Relaxed structures from a DFT study of these cases:
- a 2-atom Mn cluster on bare TaC(100)
- a single Mn adatom on bare TaC(100)
- a 3-atom Mn cluster on bare TaC(100)
- a 4-atom Mn cluster on bare TaC(100)
- a 5-atom Mn cluster on bare TaC(100)
- a 6-atom Mn cluster on bare TaC(100)

They can include metastable forms and reference structures, such as a clean host or a free molecule. Learned potentials proposed many of the starting structures, and made any amorphous part.

A slab (C52MnTa52, net moment 4.1 μB), relaxed in r2SCAN+rVV10 with the first 52 atoms held:
105
Lattice="11.3545 0 0 0 11.3545 0 0 0 25.2" pbc="T T F"
C 0 0 2
Ta 2.184 0.437 2
C 4.367 0.873 2
Ta 6.551 1.31 2
C 8.734 1.747 2
Ta 10.918 2.184 2
C 1.747 2.62 2
Ta 3.93 3.057 2
C 6.114 3.494 2
Ta 8.298 3.93 2
C 10.481 4.367 2
Ta 1.31 4.804 2
C 3.494 5.24 2
Ta 5.677 5.677 2
C 7.861 6.114 2
Ta 10.044 6.551 2
C 0.873 6.987 2
Ta 3.057 7.424 2
C 5.24 7.861 2
Ta 7.424 8.298 2
C 9.608 8.734 2
Ta 0.437 9.171 2
C 2.62 9.608 2
Ta 4.804 10.044 2
C 6.987 10.481 2
Ta 9.171 10.918 2
Ta 0 0 4.227
C 2.184 0.437 4.227
Ta 4.367 0.873 4.227
C 6.551 1.31 4.227
Ta 8.734 1.747 4.227
C 10.918 2.184 4.227
Ta 1.747 2.62 4.227
C 3.93 3.057 4.227
Ta 6.114 3.494 4.227
C 8.298 3.93 4.227
Ta 10.481 4.367 4.227
C 1.31 4.804 4.227
Ta 3.494 5.24 4.227
C 5.677 5.677 4.227
Ta 7.861 6.114 4.227
C 10.044 6.551 4.227
Ta 0.873 6.987 4.227
C 3.057 7.424 4.227
Ta 5.24 7.861 4.227
C 7.424 8.298 4.227
Ta 9.608 8.734 4.227
C 0.437 9.171 4.227
Ta 2.62 9.608 4.227
C 4.804 10.044 4.227
Ta 6.987 10.481 4.227
C 9.171 10.918 4.227
Ta 2.183 0.434 6.402
Ta 6.559 1.325 6.41
Ta 10.904 2.192 6.41
Ta 3.94 3.059 6.398
Ta 1.3 4.802 6.398
Ta 5.692 5.669 6.411
Ta 10.036 6.537 6.411
Ta 3.057 7.427 6.402
Ta 7.426 8.287 6.398
Ta 0.44 9.171 6.402
Ta 4.801 10.045 6.402
Ta 9.169 10.927 6.397
C -0.001 0.002 6.474
C 4.369 0.874 6.474
C 8.734 1.743 6.492
C 1.745 2.619 6.475
C 6.11 3.493 6.491
Ta 8.297 3.931 6.493
C 10.485 4.367 6.492
C 3.496 5.242 6.475
C 7.861 6.118 6.491
C 0.872 6.986 6.474
C 5.242 7.859 6.474
C 9.609 8.732 6.475
C 2.62 9.608 6.472
C 6.986 10.483 6.475
Ta 0.006 0.001 8.546
Ta 4.368 0.868 8.546
Ta 1.75 2.615 8.544
Ta 3.49 5.245 8.544
Ta 0.873 6.993 8.546
Ta 5.235 7.86 8.546
Ta 9.613 8.738 8.544
Ta 2.62 9.607 8.546
Ta 6.983 10.478 8.543
Ta 8.739 1.721 8.595
Ta 6.088 3.488 8.596
Ta 10.507 4.372 8.596
Ta 7.856 6.14 8.597
C 2.182 0.436 8.721
C 6.541 1.297 8.716
C 10.93 2.174 8.716
C 3.928 3.057 8.728
C 8.298 3.93 8.664
C 1.312 4.803 8.728
C 5.664 5.688 8.716
C 10.055 6.564 8.716
C 3.059 7.425 8.721
C 7.424 8.3 8.728
C 0.437 9.169 8.721
C 4.803 10.046 8.721
C 9.171 10.915 8.728
Mn 8.29 3.939 10.682

A slab (C52MnTa52, net moment 4 μB), relaxed in RPBE with the first 52 atoms held:
105
Lattice="11.3545 0 0 0 11.3545 0 0 0 25.2" pbc="T T F"
C 0 0 2
Ta 2.184 0.437 2
C 4.367 0.873 2
Ta 6.551 1.31 2
C 8.734 1.747 2
Ta 10.918 2.184 2
C 1.747 2.62 2
Ta 3.93 3.057 2
C 6.114 3.494 2
Ta 8.298 3.93 2
C 10.481 4.367 2
Ta 1.31 4.804 2
C 3.494 5.24 2
Ta 5.677 5.677 2
C 7.861 6.114 2
Ta 10.044 6.551 2
C 0.873 6.987 2
Ta 3.057 7.424 2
C 5.24 7.861 2
Ta 7.424 8.298 2
C 9.608 8.734 2
Ta 0.437 9.171 2
C 2.62 9.608 2
Ta 4.804 10.044 2
C 6.987 10.481 2
Ta 9.171 10.918 2
Ta 0 0 4.227
C 2.184 0.437 4.227
Ta 4.367 0.873 4.227
C 6.551 1.31 4.227
Ta 8.734 1.747 4.227
C 10.918 2.184 4.227
Ta 1.747 2.62 4.227
C 3.93 3.057 4.227
Ta 6.114 3.494 4.227
C 8.298 3.93 4.227
Ta 10.481 4.367 4.227
C 1.31 4.804 4.227
Ta 3.494 5.24 4.227
C 5.677 5.677 4.227
Ta 7.861 6.114 4.227
C 10.044 6.551 4.227
Ta 0.873 6.987 4.227
C 3.057 7.424 4.227
Ta 5.24 7.861 4.227
C 7.424 8.298 4.227
Ta 9.608 8.734 4.227
C 0.437 9.171 4.227
Ta 2.62 9.608 4.227
C 4.804 10.044 4.227
Ta 6.987 10.481 4.227
C 9.171 10.918 4.227
Ta 2.183 0.434 6.436
Ta 6.557 1.323 6.445
Ta 10.905 2.19 6.445
Ta 3.938 3.058 6.432
Ta 1.302 4.802 6.431
Ta 5.69 5.67 6.445
Ta 10.037 6.538 6.446
Ta 3.057 7.427 6.436
Ta 7.426 8.29 6.431
Ta 0.439 9.171 6.436
Ta 4.801 10.045 6.436
Ta 9.169 10.925 6.431
C -0.001 0.001 6.501
C 4.368 0.874 6.501
C 8.735 1.743 6.519
C 1.745 2.619 6.502
C 6.111 3.493 6.519
Ta 8.297 3.931 6.526
C 10.484 4.367 6.519
C 3.495 5.242 6.502
C 7.86 6.117 6.519
C 0.872 6.987 6.501
C 5.241 7.86 6.501
C 9.609 8.732 6.502
C 2.62 9.608 6.498
C 6.986 10.483 6.502
Ta 0.005 -0.001 8.602
Ta 4.366 0.868 8.603
Ta 1.75 2.615 8.6
Ta 3.49 5.245 8.6
Ta 0.874 6.992 8.602
Ta 5.235 7.862 8.603
Ta 9.613 8.738 8.6
Ta 2.62 9.607 8.602
Ta 6.982 10.477 8.6
Ta 8.739 1.717 8.651
Ta 6.084 3.488 8.652
C 8.298 3.93 8.735
Ta 10.511 4.372 8.652
Ta 7.856 6.144 8.653
C 2.181 0.436 8.793
C 6.541 1.299 8.788
C 10.929 2.174 8.788
C 3.926 3.057 8.799
C 1.314 4.804 8.799
C 5.666 5.687 8.788
C 10.054 6.562 8.788
C 3.059 7.425 8.793
C 7.424 8.302 8.799
C 0.437 9.168 8.793
C 4.803 10.047 8.793
C 9.171 10.914 8.799
Mn 8.292 3.937 10.713

A slab (C52MnTa52, net moment 3.9 μB), relaxed in PBEsol with the first 52 atoms held:
105
Lattice="11.3545 0 0 0 11.3545 0 0 0 25.2" pbc="T T F"
C 0 0 2
Ta 2.184 0.437 2
C 4.367 0.873 2
Ta 6.551 1.31 2
C 8.734 1.747 2
Ta 10.918 2.184 2
C 1.747 2.62 2
Ta 3.93 3.057 2
C 6.114 3.494 2
Ta 8.298 3.93 2
C 10.481 4.367 2
Ta 1.31 4.804 2
C 3.494 5.24 2
Ta 5.677 5.677 2
C 7.861 6.114 2
Ta 10.044 6.551 2
C 0.873 6.987 2
Ta 3.057 7.424 2
C 5.24 7.861 2
Ta 7.424 8.298 2
C 9.608 8.734 2
Ta 0.437 9.171 2
C 2.62 9.608 2
Ta 4.804 10.044 2
C 6.987 10.481 2
Ta 9.171 10.918 2
Ta 0 0 4.227
C 2.184 0.437 4.227
Ta 4.367 0.873 4.227
C 6.551 1.31 4.227
Ta 8.734 1.747 4.227
C 10.918 2.184 4.227
Ta 1.747 2.62 4.227
C 3.93 3.057 4.227
Ta 6.114 3.494 4.227
C 8.298 3.93 4.227
Ta 10.481 4.367 4.227
C 1.31 4.804 4.227
Ta 3.494 5.24 4.227
C 5.677 5.677 4.227
Ta 7.861 6.114 4.227
C 10.044 6.551 4.227
Ta 0.873 6.987 4.227
C 3.057 7.424 4.227
Ta 5.24 7.861 4.227
C 7.424 8.298 4.227
Ta 9.608 8.734 4.227
C 0.437 9.171 4.227
Ta 2.62 9.608 4.227
C 4.804 10.044 4.227
Ta 6.987 10.481 4.227
C 9.171 10.918 4.227
Ta 2.184 0.433 6.392
Ta 6.559 1.324 6.402
Ta 10.904 2.191 6.402
Ta 3.937 3.059 6.39
Ta 1.304 4.802 6.39
Ta 5.691 5.669 6.402
Ta 10.036 6.537 6.402
Ta 3.057 7.427 6.392
Ta 7.426 8.291 6.39
Ta 0.44 9.171 6.392
Ta 4.801 10.044 6.392
Ta 9.169 10.924 6.39
C -0.001 0.002 6.458
C 4.369 0.874 6.458
C 8.735 1.742 6.472
C 1.744 2.619 6.458
C 6.109 3.493 6.471
Ta 8.297 3.931 6.469
C 10.486 4.368 6.472
C 3.496 5.242 6.458
C 7.86 6.119 6.471
C 0.872 6.987 6.458
C 5.241 7.859 6.458
C 9.609 8.732 6.458
C 2.62 9.608 6.456
C 6.986 10.484 6.458
Ta 0.007 0 8.524
Ta 4.367 0.867 8.524
Ta 1.752 2.614 8.521
Ta 3.488 5.247 8.521
Ta 0.873 6.994 8.524
Ta 5.234 7.861 8.524
Ta 9.614 8.739 8.521
Ta 2.62 9.608 8.523
Ta 6.981 10.476 8.521
Ta 8.742 1.707 8.565
Ta 6.074 3.486 8.566
C 8.298 3.93 8.638
Ta 10.521 4.375 8.566
Ta 7.853 6.154 8.566
C 2.181 0.436 8.698
C 6.541 1.299 8.696
C 10.929 2.174 8.696
C 3.927 3.057 8.706
C 1.313 4.804 8.705
C 5.666 5.687 8.696
C 10.054 6.562 8.696
C 3.059 7.425 8.698
C 7.424 8.301 8.705
C 0.438 9.169 8.698
C 4.803 10.046 8.698
C 9.171 10.915 8.705
Mn 8.294 3.935 10.515

A slab (C52Mn2Ta52, net moment 8.9 μB), relaxed in r2SCAN+rVV10 with the first 52 atoms held:
106
Lattice="11.3545 0 0 0 11.3545 0 0 0 25.2" pbc="T T F"
C 0 0 2
Ta 2.184 0.437 2
C 4.367 0.873 2
Ta 6.551 1.31 2
C 8.734 1.747 2
Ta 10.918 2.184 2
C 1.747 2.62 2
Ta 3.93 3.057 2
C 6.114 3.494 2
Ta 8.298 3.93 2
C 10.481 4.367 2
Ta 1.31 4.804 2
C 3.494 5.24 2
Ta 5.677 5.677 2
C 7.861 6.114 2
Ta 10.044 6.551 2
C 0.873 6.987 2
Ta 3.057 7.424 2
C 5.24 7.861 2
Ta 7.424 8.298 2
C 9.608 8.734 2
Ta 0.437 9.171 2
C 2.62 9.608 2
Ta 4.804 10.044 2
C 6.987 10.481 2
Ta 9.171 10.918 2
Ta 0 0 4.227
C 2.184 0.437 4.227
Ta 4.367 0.873 4.227
C 6.551 1.31 4.227
Ta 8.734 1.747 4.227
C 10.918 2.184 4.227
Ta 1.747 2.62 4.227
C 3.93 3.057 4.227
Ta 6.114 3.494 4.227
C 8.298 3.93 4.227
Ta 10.481 4.367 4.227
C 1.31 4.804 4.227
Ta 3.494 5.24 4.227
C 5.677 5.677 4.227
Ta 7.861 6.114 4.227
C 10.044 6.551 4.227
Ta 0.873 6.987 4.227
C 3.057 7.424 4.227
Ta 5.24 7.861 4.227
C 7.424 8.298 4.227
Ta 9.608 8.734 4.227
C 0.437 9.171 4.227
Ta 2.62 9.608 4.227
C 4.804 10.044 4.227
Ta 6.987 10.481 4.227
C 9.171 10.918 4.227
Ta 6.537 1.297 6.41
Ta 10.93 2.18 6.403
Ta 3.925 3.038 6.408
Ta 8.302 3.932 6.397
Ta 1.31 4.8 6.392
Ta 5.677 5.681 6.392
Ta 10.04 6.549 6.397
Ta 3.062 7.443 6.408
Ta 7.412 8.301 6.403
Ta 0.45 9.184 6.41
Ta 9.171 10.918 6.383
C -0.001 0.001 6.498
Ta 2.207 0.424 6.49
C 4.37 0.875 6.466
C 8.737 1.746 6.475
C 1.749 2.623 6.5
C 6.115 3.492 6.469
C 10.483 4.365 6.472
C 3.494 5.24 6.476
C 7.859 6.116 6.472
C 0.872 6.989 6.469
C 5.239 7.858 6.5
C 9.605 8.735 6.475
C 2.618 9.606 6.466
Ta 4.78 10.057 6.49
C 6.988 10.48 6.498
Ta 8.729 1.758 8.544
Ta 6.125 3.512 8.539
Ta 10.472 4.364 8.545
Ta 3.494 5.24 8.546
Ta 7.87 6.117 8.545
Ta 0.863 6.969 8.539
Ta 9.613 8.723 8.544
Ta 11.314 0.003 8.583
Ta 4.413 0.938 8.612
Ta 1.731 2.656 8.589
Ta 5.256 7.825 8.589
Ta 2.574 9.543 8.612
Ta 7.028 10.478 8.583
C 2.176 0.444 8.673
C 6.563 1.321 8.732
C 10.911 2.191 8.722
C 3.94 3.071 8.731
C 8.302 3.93 8.72
C 1.308 4.806 8.728
C 5.679 5.675 8.728
C 10.04 6.551 8.72
C 3.047 7.41 8.731
C 7.431 8.29 8.722
C 0.424 9.16 8.732
C 4.812 10.037 8.673
C 9.171 10.918 8.734
Mn 2.385 0.313 10.645
Mn 4.603 10.168 10.645

A slab (C52Mn2Ta52, net moment 8.9 μB), relaxed in r2SCAN+rVV10 with the first 52 atoms held:
106
Lattice="11.3545 0 0 0 11.3545 0 0 0 25.2" pbc="T T F"
C 0 0 2
Ta 2.184 0.437 2
C 4.367 0.873 2
Ta 6.551 1.31 2
C 8.734 1.747 2
Ta 10.918 2.184 2
C 1.747 2.62 2
Ta 3.93 3.057 2
C 6.114 3.494 2
Ta 8.298 3.93 2
C 10.481 4.367 2
Ta 1.31 4.804 2
C 3.494 5.24 2
Ta 5.677 5.677 2
C 7.861 6.114 2
Ta 10.044 6.551 2
C 0.873 6.987 2
Ta 3.057 7.424 2
C 5.24 7.861 2
Ta 7.424 8.298 2
C 9.608 8.734 2
Ta 0.437 9.171 2
C 2.62 9.608 2
Ta 4.804 10.044 2
C 6.987 10.481 2
Ta 9.171 10.918 2
Ta 0 0 4.227
C 2.184 0.437 4.227
Ta 4.367 0.873 4.227
C 6.551 1.31 4.227
Ta 8.734 1.747 4.227
C 10.918 2.184 4.227
Ta 1.747 2.62 4.227
C 3.93 3.057 4.227
Ta 6.114 3.494 4.227
C 8.298 3.93 4.227
Ta 10.481 4.367 4.227
C 1.31 4.804 4.227
Ta 3.494 5.24 4.227
C 5.677 5.677 4.227
Ta 7.861 6.114 4.227
C 10.044 6.551 4.227
Ta 0.873 6.987 4.227
C 3.057 7.424 4.227
Ta 5.24 7.861 4.227
C 7.424 8.298 4.227
Ta 9.608 8.734 4.227
C 0.437 9.171 4.227
Ta 2.62 9.608 4.227
C 4.804 10.044 4.227
Ta 6.987 10.481 4.227
C 9.171 10.918 4.227
Ta 2.188 0.449 6.403
Ta 6.536 1.324 6.408
Ta 10.922 2.184 6.39
Ta 8.278 3.936 6.407
Ta 1.33 4.798 6.406
Ta 10.04 6.551 6.39
Ta 3.071 7.41 6.408
Ta 7.42 8.285 6.402
Ta 0.435 9.176 6.395
Ta 4.804 10.044 6.382
Ta 9.173 10.913 6.395
C 0.002 0.002 6.471
C 4.367 0.873 6.498
C 8.732 1.746 6.469
C 1.744 2.622 6.499
Ta 3.943 3.081 6.491
C 6.116 3.491 6.467
C 10.481 4.367 6.477
C 3.492 5.243 6.467
Ta 5.664 5.653 6.491
C 7.863 6.112 6.499
C 0.875 6.989 6.469
C 5.241 7.862 6.498
C 9.605 8.732 6.471
C 2.621 9.61 6.475
C 6.987 10.479 6.475
Ta 8.754 1.736 8.537
Ta 10.481 4.367 8.545
Ta 0.854 6.998 8.537
Ta 9.604 8.744 8.543
Ta 2.608 9.602 8.543
Ta 6.999 10.487 8.543
Ta 0.003 11.345 8.543
Ta 4.364 0.832 8.583
Ta 1.711 2.604 8.589
Ta 6.179 3.447 8.613
Ta 3.428 5.287 8.613
Ta 7.897 6.13 8.588
Ta 5.244 7.902 8.583
C 2.175 0.43 8.721
C 6.562 1.297 8.729
C 10.916 2.182 8.727
C 3.923 3.049 8.672
C 8.312 3.92 8.729
C 1.296 4.814 8.729
C 5.685 5.685 8.672
C 10.046 6.552 8.726
C 3.045 7.437 8.729
C 7.432 8.305 8.721
C 0.436 9.175 8.718
C 4.804 10.044 8.733
C 9.171 10.914 8.718
Mn 4.055 3.258 10.644
Mn 5.552 5.476 10.644

A slab (C52Mn2Ta52, net moment 7.3 μB), relaxed in RPBE with the first 52 atoms held:
106
Lattice="11.3545 0 0 0 11.3545 0 0 0 25.2" pbc="T T F"
C 0 0 2
Ta 2.184 0.437 2
C 4.367 0.873 2
Ta 6.551 1.31 2
C 8.734 1.747 2
Ta 10.918 2.184 2
C 1.747 2.62 2
Ta 3.93 3.057 2
C 6.114 3.494 2
Ta 8.298 3.93 2
C 10.481 4.367 2
Ta 1.31 4.804 2
C 3.494 5.24 2
Ta 5.677 5.677 2
C 7.861 6.114 2
Ta 10.044 6.551 2
C 0.873 6.987 2
Ta 3.057 7.424 2
C 5.24 7.861 2
Ta 7.424 8.298 2
C 9.608 8.734 2
Ta 0.437 9.171 2
C 2.62 9.608 2
Ta 4.804 10.044 2
C 6.987 10.481 2
Ta 9.171 10.918 2
Ta 0 0 4.227
C 2.184 0.437 4.227
Ta 4.367 0.873 4.227
C 6.551 1.31 4.227
Ta 8.734 1.747 4.227
C 10.918 2.184 4.227
Ta 1.747 2.62 4.227
C 3.93 3.057 4.227
Ta 6.114 3.494 4.227
C 8.298 3.93 4.227
Ta 10.481 4.367 4.227
C 1.31 4.804 4.227
Ta 3.494 5.24 4.227
C 5.677 5.677 4.227
Ta 7.861 6.114 4.227
C 10.044 6.551 4.227
Ta 0.873 6.987 4.227
C 3.057 7.424 4.227
Ta 5.24 7.861 4.227
C 7.424 8.298 4.227
Ta 9.608 8.734 4.227
C 0.437 9.171 4.227
Ta 2.62 9.608 4.227
C 4.804 10.044 4.227
Ta 6.987 10.481 4.227
C 9.171 10.918 4.227
Ta 6.54 1.299 6.443
Ta 10.929 2.18 6.436
Ta 3.926 3.042 6.441
Ta 8.302 3.933 6.429
Ta 1.311 4.801 6.425
Ta 5.677 5.68 6.425
Ta 10.04 6.548 6.429
Ta 3.061 7.439 6.441
Ta 7.413 8.3 6.436
Ta 0.447 9.182 6.444
Ta 9.171 10.918 6.416
C -0.001 0.001 6.522
Ta 2.204 0.425 6.527
C 4.371 0.878 6.5
C 8.737 1.747 6.501
C 1.748 2.622 6.524
C 6.116 3.493 6.496
C 10.483 4.365 6.498
C 3.494 5.24 6.5
C 7.859 6.116 6.498
C 0.871 6.988 6.496
C 5.239 7.859 6.524
C 9.605 8.734 6.501
C 2.616 9.603 6.5
Ta 4.783 10.056 6.527
C 6.988 10.48 6.522
Ta 11.312 0.003 8.638
Ta 8.732 1.758 8.598
Ta 1.731 2.658 8.643
Ta 6.127 3.513 8.594
Ta 10.473 4.365 8.6
Ta 3.494 5.24 8.597
Ta 7.869 6.116 8.6
Ta 0.861 6.968 8.594
Ta 5.256 7.823 8.643
Ta 9.61 8.723 8.598
Ta 7.03 10.478 8.638
C 2.174 0.446 8.732
Ta 4.417 0.943 8.674
Ta 2.571 9.538 8.674
C 4.814 10.035 8.732
C 6.565 1.321 8.798
C 10.913 2.192 8.795
C 3.94 3.071 8.798
C 8.302 3.93 8.79
C 1.309 4.808 8.799
C 5.678 5.673 8.799
C 10.04 6.551 8.79
C 3.047 7.41 8.798
C 7.428 8.29 8.795
C 0.422 9.16 8.798
C 9.171 10.918 8.808
Mn 2.408 0.292 10.658
Mn 4.58 10.189 10.658

A slab (C52Mn2Ta52, net moment 6.8 μB), relaxed in PBEsol with the first 52 atoms held:
106
Lattice="11.3545 0 0 0 11.3545 0 0 0 25.2" pbc="T T F"
C 0 0 2
Ta 2.184 0.437 2
C 4.367 0.873 2
Ta 6.551 1.31 2
C 8.734 1.747 2
Ta 10.918 2.184 2
C 1.747 2.62 2
Ta 3.93 3.057 2
C 6.114 3.494 2
Ta 8.298 3.93 2
C 10.481 4.367 2
Ta 1.31 4.804 2
C 3.494 5.24 2
Ta 5.677 5.677 2
C 7.861 6.114 2
Ta 10.044 6.551 2
C 0.873 6.987 2
Ta 3.057 7.424 2
C 5.24 7.861 2
Ta 7.424 8.298 2
C 9.608 8.734 2
Ta 0.437 9.171 2
C 2.62 9.608 2
Ta 4.804 10.044 2
C 6.987 10.481 2
Ta 9.171 10.918 2
Ta 0 0 4.227
C 2.184 0.437 4.227
Ta 4.367 0.873 4.227
C 6.551 1.31 4.227
Ta 8.734 1.747 4.227
C 10.918 2.184 4.227
Ta 1.747 2.62 4.227
C 3.93 3.057 4.227
Ta 6.114 3.494 4.227
C 8.298 3.93 4.227
Ta 10.481 4.367 4.227
C 1.31 4.804 4.227
Ta 3.494 5.24 4.227
C 5.677 5.677 4.227
Ta 7.861 6.114 4.227
C 10.044 6.551 4.227
Ta 0.873 6.987 4.227
C 3.057 7.424 4.227
Ta 5.24 7.861 4.227
C 7.424 8.298 4.227
Ta 9.608 8.734 4.227
C 0.437 9.171 4.227
Ta 2.62 9.608 4.227
C 4.804 10.044 4.227
Ta 6.987 10.481 4.227
C 9.171 10.918 4.227
Ta 6.542 1.299 6.399
Ta 10.929 2.18 6.395
Ta 3.926 3.044 6.398
Ta 8.303 3.934 6.387
Ta 1.311 4.799 6.385
Ta 5.676 5.682 6.385
Ta 10.039 6.548 6.387
Ta 3.061 7.437 6.398
Ta 7.413 8.301 6.395
Ta 0.445 9.182 6.399
Ta 9.171 10.918 6.379
C 0 0 6.475
Ta 2.205 0.425 6.471
C 4.373 0.88 6.455
C 8.738 1.748 6.457
C 1.749 2.622 6.476
C 6.117 3.493 6.454
C 10.483 4.365 6.456
C 3.494 5.24 6.455
C 7.858 6.116 6.456
C 0.871 6.988 6.454
C 5.238 7.859 6.476
C 9.604 8.733 6.457
C 2.614 9.601 6.455
Ta 4.783 10.056 6.471
C 6.988 10.481 6.475
Ta 8.732 1.759 8.52
Ta 6.128 3.515 8.517
Ta 10.473 4.364 8.522
Ta 3.494 5.24 8.519
Ta 7.869 6.117 8.522
Ta 0.86 6.966 8.517
Ta 9.61 8.722 8.52
Ta 11.311 0.002 8.557
C 2.174 0.446 8.634
Ta 4.423 0.953 8.589
Ta 1.731 2.658 8.56
Ta 5.257 7.823 8.56
Ta 2.565 9.528 8.589
C 4.813 10.035 8.634
Ta 7.03 10.479 8.557
C 6.565 1.322 8.706
C 10.915 2.191 8.704
C 3.941 3.071 8.706
C 8.303 3.931 8.696
C 1.309 4.805 8.705
C 5.678 5.676 8.705
C 10.039 6.55 8.696
C 3.047 7.41 8.706
C 7.426 8.29 8.704
C 0.422 9.159 8.706
C 9.171 10.918 8.712
Mn 2.439 0.269 10.481
Mn 4.548 10.212 10.481

A slab (C52Mn3Ta52, net moment 12.7 μB), relaxed in r2SCAN+rVV10 with the first 52 atoms held:
107
Lattice="11.3545 0 0 0 11.3545 0 0 0 25.2" pbc="T T F"
C 0 0 2
Ta 2.184 0.437 2
C 4.367 0.873 2
Ta 6.551 1.31 2
C 8.734 1.747 2
Ta 10.918 2.184 2
C 1.747 2.62 2
Ta 3.93 3.057 2
C 6.114 3.494 2
Ta 8.298 3.93 2
C 10.481 4.367 2
Ta 1.31 4.804 2
C 3.494 5.24 2
Ta 5.677 5.677 2
C 7.861 6.114 2
Ta 10.044 6.551 2
C 0.873 6.987 2
Ta 3.057 7.424 2
C 5.24 7.861 2
Ta 7.424 8.298 2
C 9.608 8.734 2
Ta 0.437 9.171 2
C 2.62 9.608 2
Ta 4.804 10.044 2
C 6.987 10.481 2
Ta 9.171 10.918 2
Ta 0 0 4.227
C 2.184 0.437 4.227
Ta 4.367 0.873 4.227
C 6.551 1.31 4.227
Ta 8.734 1.747 4.227
C 10.918 2.184 4.227
Ta 1.747 2.62 4.227
C 3.93 3.057 4.227
Ta 6.114 3.494 4.227
C 8.298 3.93 4.227
Ta 10.481 4.367 4.227
C 1.31 4.804 4.227
Ta 3.494 5.24 4.227
C 5.677 5.677 4.227
Ta 7.861 6.114 4.227
C 10.044 6.551 4.227
Ta 0.873 6.987 4.227
C 3.057 7.424 4.227
Ta 5.24 7.861 4.227
C 7.424 8.298 4.227
Ta 9.608 8.734 4.227
C 0.437 9.171 4.227
Ta 2.62 9.608 4.227
C 4.804 10.044 4.227
Ta 6.987 10.481 4.227
C 9.171 10.918 4.227
Ta 2.164 0.452 6.406
Ta 6.565 1.304 6.396
Ta 3.916 3.063 6.397
Ta 8.317 3.916 6.406
Ta 5.672 5.682 6.388
Ta 10.051 6.543 6.395
Ta 3.057 7.409 6.396
Ta 7.424 8.312 6.396
Ta 0.43 9.178 6.395
Ta 4.809 10.04 6.388
C 0.003 0.001 6.47
C 4.367 0.873 6.466
C 8.735 1.753 6.471
Ta 10.918 2.184 6.474
C 1.747 2.614 6.471
C 6.114 3.494 6.466
C 10.478 4.366 6.47
Ta 1.296 4.779 6.466
C 3.494 5.236 6.49
C 7.861 6.117 6.465
C 0.873 6.987 6.487
C 5.24 7.861 6.469
C 9.608 8.735 6.487
C 2.62 9.605 6.465
C 6.988 10.486 6.49
Ta 9.185 10.943 6.466
Ta 4.379 0.868 8.53
Ta 6.102 3.498 8.53
Ta 7.841 6.119 8.53
Ta 5.241 7.861 8.538
Ta 2.64 9.602 8.53
Ta 8.674 1.784 8.607
C 10.918 2.184 8.624
Ta 1.807 2.583 8.608
Ta 10.427 4.413 8.604
Ta 3.518 5.251 8.568
Ta 0.879 7.019 8.562
Ta 9.602 8.702 8.562
Ta 6.963 10.471 8.568
Ta 0.054 11.308 8.604
C 2.2 0.423 8.725
C 6.538 1.317 8.71
C 3.943 3.05 8.71
C 8.281 3.944 8.725
C 1.319 4.813 8.681
C 5.675 5.681 8.71
C 10.032 6.562 8.716
C 3.063 7.426 8.708
C 7.418 8.295 8.708
C 0.449 9.16 8.716
C 4.806 10.041 8.71
C 9.162 10.909 8.681
Mn 10.919 2.185 10.619
Mn 1.084 4.457 10.664
Mn 9.398 11.266 10.664

A slab (C52Mn3Ta52, net moment 3.8 μB), relaxed in r2SCAN+rVV10 with the first 52 atoms held:
107
Lattice="11.3545 0 0 0 11.3545 0 0 0 25.2" pbc="T T F"
C 0 0 2
Ta 2.184 0.437 2
C 4.367 0.873 2
Ta 6.551 1.31 2
C 8.734 1.747 2
Ta 10.918 2.184 2
C 1.747 2.62 2
Ta 3.93 3.057 2
C 6.114 3.494 2
Ta 8.298 3.93 2
C 10.481 4.367 2
Ta 1.31 4.804 2
C 3.494 5.24 2
Ta 5.677 5.677 2
C 7.861 6.114 2
Ta 10.044 6.551 2
C 0.873 6.987 2
Ta 3.057 7.424 2
C 5.24 7.861 2
Ta 7.424 8.298 2
C 9.608 8.734 2
Ta 0.437 9.171 2
C 2.62 9.608 2
Ta 4.804 10.044 2
C 6.987 10.481 2
Ta 9.171 10.918 2
Ta 0 0 4.227
C 2.184 0.437 4.227
Ta 4.367 0.873 4.227
C 6.551 1.31 4.227
Ta 8.734 1.747 4.227
C 10.918 2.184 4.227
Ta 1.747 2.62 4.227
C 3.93 3.057 4.227
Ta 6.114 3.494 4.227
C 8.298 3.93 4.227
Ta 10.481 4.367 4.227
C 1.31 4.804 4.227
Ta 3.494 5.24 4.227
C 5.677 5.677 4.227
Ta 7.861 6.114 4.227
C 10.044 6.551 4.227
Ta 0.873 6.987 4.227
C 3.057 7.424 4.227
Ta 5.24 7.861 4.227
C 7.424 8.298 4.227
Ta 9.608 8.734 4.227
C 0.437 9.171 4.227
Ta 2.62 9.608 4.227
C 4.804 10.044 4.227
Ta 6.987 10.481 4.227
C 9.171 10.918 4.227
Ta 2.17 0.443 6.405
Ta 6.564 1.303 6.405
Ta 3.926 3.06 6.391
Ta 8.308 3.92 6.404
Ta 1.306 4.792 6.404
Ta 5.674 5.684 6.391
Ta 10.044 6.551 6.388
Ta 3.06 7.417 6.391
Ta 7.428 8.31 6.404
Ta 0.426 9.181 6.404
Ta 4.808 10.041 6.391
C 4.367 0.873 6.468
C 8.729 1.752 6.467
Ta 10.905 2.163 6.481
C 1.748 2.617 6.49
C 6.115 3.496 6.465
C 10.481 4.368 6.489
C 3.492 5.239 6.47
C 7.861 6.116 6.469
C 0.873 6.985 6.469
C 5.242 7.863 6.47
C 9.608 8.734 6.489
C 2.619 9.605 6.465
C 6.986 10.484 6.49
Ta 9.184 10.938 6.481
C 0.005 11.35 6.467
Ta 4.367 0.873 8.534
Ta 6.095 3.504 8.531
Ta 3.49 5.247 8.539
Ta 7.849 6.111 8.536
Ta 0.885 6.99 8.535
Ta 5.245 7.854 8.539
Ta 2.639 9.597 8.531
Ta 8.666 1.794 8.606
Ta 1.782 2.633 8.577
Ta 10.481 4.407 8.573
Ta 9.608 8.694 8.574
Ta 6.952 10.469 8.577
Ta 0.068 11.307 8.606
C 2.197 0.426 8.713
C 6.537 1.321 8.713
C 10.923 2.19 8.656
C 3.93 3.058 8.714
C 8.284 3.942 8.712
C 1.317 4.81 8.712
C 5.676 5.681 8.705
C 10.044 6.551 8.719
C 3.059 7.42 8.705
C 7.417 8.291 8.712
C 0.451 9.159 8.712
C 4.804 10.043 8.714
C 9.166 10.912 8.656
Mn 10.797 2.004 10.616
Mn 9.291 11.097 10.616
Mn 10.029 0.883 12.742
